Calculated properties

lithium metaplumbate (Li2PbO3) (space group C2/m) / r²SCAN / density: 6.88 g/cm³ / energy above competing phases: 9 meV/atom / cohesive energy: 3.99 eV/atom